compound & symmetry & method & result \\
\hline
Pb3Ni3O11 & Pn-3 & r²SCAN & volumetric mass density 9.09 g/cm^3; cohesion energy 4.07 eV per atom; N(EF) 0.388 per eV per atom \\
tetragonal MgBeC & P4/nmm, tetragonal & r²SCAN & volumetric mass density 2.77 g/cm^3; cohesion energy 4.33 eV per atom \\
orthorhombic Sc2Ge2N4Se & Amm2, orthorhombic & r2SCAN+rVV10 & volumetric mass density 4.61 g/cm^3; cohesion energy 5.30 eV per atom \\
orthorhombic diplatinum trioxide & Cmc2_1, orthorhombic & r²SCAN & volumetric mass density 12.88 g/cm^3; energy above the lowest-energy combination of other phases 59 meV atom⁻¹; cohesion energy 4.51 eV per atom; N(EF) 0.11 per eV per atom \\